Simulation summary

Q: What does HSE06 hybrid DFT give for hafnium hopping between interstitial positions in 4H-silicon carbide in #186 (4+ charge state)?
A: The migration energy for two-dimensional diffusion in the (0 0 1) plane is 2.26 eV.

Q: What does r²SCAN on a learned potential's paths give for boron vacancy migration in cubic boron nitride (ion charge: 3, path: the easiest)?
A: The migration barrier is 3.69 eV.

Q: What does RPA+ on HSE06's orbitals give for oxygen-vacancy-assisted migration of oxygen-site carbon in monoclinic hafnium oxide (neutral charge state) (remark: this method missed its lab check)?
A: The E_m along [0 1 0] is 2.89 eV.

Task: estimate the RPA+ on HSE06's orbitals result for Ti migration by the interstitial mechanism in ZrO2 (monoclinic, charge +2) (remark: If the spin changes on the way, to 2 unpaired electrons, the barrier in HSE06 could be as low as 2.35 eV; this method missed its lab check).
Answer: E_m along [1 0 1] 2.72 eV

Q: What does RPA+ on r²SCAN's orbitals give for cobalt hopping between interstitial positions in β-gallium oxide (3+ charge state) (remark: r2SCAN's barrier changed by -0.31 eV from the smaller supercell to the larger, so it may not be converged in the cell's size; At the highest saddle the closed shell isn't the lowest electronic state; If the spin changes on the way, to 4 unpaired electrons, the barrier in r2SCAN in the smaller cell could be as low as 1.05 eV; In r2SCAN, in the smaller cell, this record's own spin lies at only 0.96 eV at the highest saddle of the path with 4 unpaired electrons; If the spin changes on the way, to 2 unpaired electrons, the barrier in r2SCAN could be as low as 0.83 eV; If the spin changes on the way, to 2 unpaired electrons, the barrier in HSE06 could be as low as 0.78 eV; In r2SCAN, in the smaller cell, this record's own spin lies at only 0.80 eV at the highest saddle of the path with 2 unpaired electrons; this method missed its lab check)?
A: The E_m along [0 1 0] is 1.74 eV.

Task: estimate the HSE06 hybrid DFT result for zirconium hopping between interstitial positions in zinc-blende ZnTe in #216 (1+ charge state, unpaired electrons: 3) (remark: The search reached its limit of time before it had tried every likely hop, so a lower path is likelier than usual; If the spin changes on the way, to 1 unpaired electrons, the barrier in r2SCAN could be as low as 1.38 eV).
Answer: migration barrier in all three dimensions 2.12 eV

Q: What does r2SCAN meta-GGA give for aluminum hopping between interstitial positions in rutile titanium dioxide in #136 (3+ charge state)?
A: The E_m along [0 0 1] is 0.34 eV and the upper bound on the 3D migration barrier is 1.59 eV.

Q: What does RPA+ on r²SCAN's orbitals give for fluorine hopping between interstitial positions in α-quartz germanium dioxide (1+ charge state) (remark: this method missed its lab check)?
A: The E_m along [0 0 1] is 1.21 eV.

Task: estimate the RPA+ on r²SCAN's orbitals result for arsenic hopping between interstitial positions in zinc-blende cadmium telluride (1+ charge state) (remark: r2SCAN's gap at that k-point is only 0.33 eV in one structure, and the RPA is unsure at small gaps; this method missed its lab check).
Answer: migration energy for three-dimensional diffusion 0.60 eV

Task: estimate the RPA+ on HSE06's orbitals result for phosphorus hopping between interstitial positions in corundum alumina (5+ charge state) (remark: r2SCAN's barrier changed by +0.91 eV from the smaller supercell to the larger, so it may not be converged in the cell's size; r2SCAN's value in the smaller cell, where this and the later corrections are taken, differs from the larger cell's by 0.93 eV; this method missed its lab check).
Answer: migration energy for three-dimensional diffusion 3.83 eV

Task: estimate the r2SCAN meta-GGA result for gold hopping between interstitial positions in diamond-cubic carbon in #227 (1+ charge state).
Answer: migration barrier in all three dimensions 5.06 eV